Calculated properties

- Ti6GeSi2 [P-62m]: HSE06 volume 15.7 Å³ per atom
- ordered AlP0.2As0.2Sb0.6 [Imm2, orthorhombic], at 1 GPa: HISS+SOC volume 25.4 Å³ per atom
- LaIr [R-3m, rhombohedral], on the lattice of LaCo: HSE06 density of states within about 0.2 eV of the Fermi level 0.450 states/eV per atom, mean Fermi velocity 3.569 10⁵ m/s
- ordered Mg0.5Cd0.5Mn2Te3 [P3m1, trigonal]: r²SCAN (remark: not the ground state) computed band gap 0.97 eV
- ordered Be2Zr0.5Ti0.5 [Immm, orthorhombic]: HSE06 energy of formation -0.17 eV per atom
- VFe4 [I4/mmm, tetragonal]: SCAN (remark: doubtful) density of states within about 0.2 eV of the Fermi level 0.533 states/eV per atom, spin polarisation near the Fermi level -14.07 %, largest spin moment on one atom 2.636 μB
- GaAl3BAs5 [R3m], +0.75% biaxial strain in the (0001) plane: PET-MAD-S 1.6 (machine-learned potential) (remark: without LO-TO splitting) top optical phonon 616 cm⁻¹
- SnGe5S2Te4 [Cm, monoclinic]: r²SCAN (remark: without LO-TO splitting) top optical phonon 225 cm⁻¹
- KRhSe2 [P-3m1]: r²SCAN volume 23.1 Å³ per atom
- NaLiCdTiO4 [I-4, tetragonal]: M08-SO computed band gap 6.87 eV
- Cs2ZnCl4 [I4/mmm, tetragonal]: HSE06 energy of formation -1.77 eV per atom [experiment: Cs2ZnCl4 (Pnma): formation enthalpy = -1340.5 kJ/mol (298.2 K, solution calorimetry)]
- AgAuIn2Te4 [Fmm2, orthorhombic]: r²SCAN volume 35.2 Å³ per atom